DFT results

1. Cs2CdGeS4 [I-4]: r2SCAN electron effective mass m* 0.48 m0
2. Rb3Te2Se [P3]: r2SCAN electron effective mass m* 0.27 m0
3. Pd3Zn2O8 [C2/m]: r2SCAN+rVV10 (remark: doubtful) electron effective mass m* 1.09 m0
4. Rb2NaIrBr6 [P-3m1]: vdW-DF electron effective mass m* 1.06 m0
5. CdSbAsO5 [P-1]: PBEsol electron effective mass m* 1.17 m0
6. ordered LaInZnTe0.5Se2.5 [Pm]: r2SCAN electron effective mass m* 0.32 m0
7. RbKMgH4 [I4mm]: LDA electron effective mass m* 0.42 m0
8. ordered CaBiO2I0.5Br0.5 [Pm]: PBEsol electron effective mass m* 0.63 m0
9. ordered CdGeAs1.5P0.5 [C2]: r2SCAN electron effective mass m* 0.03 m0
10. MgAl2Se2Te2 [C2]: r2SCAN electron effective mass m* 0.31 m0
11. ThNAt [P4/nmm]: r2SCAN+D3(BJ) electron effective mass m* 0.78 m0
12. tin monoxide [Pca21], two-dimensional structure, 1L: EV93 electron effective mass m* 0.75 m0
13. SnSeO5 [C2/c]: PBEsol electron effective mass m* 0.46 m0
14. ordered Rb0.5Na0.5PbSb0.25As0.75 [Cm]: r2SCAN (remark: doubtful) electron effective mass m* 0.27 m0
15. Yb2NbAsO8 [I-4m2]: TPSS electron effective mass m* 0.65 m0
16. KNaZnSe2 [C2/c]: r2SCAN+D3(BJ) electron effective mass m* 0.24 m0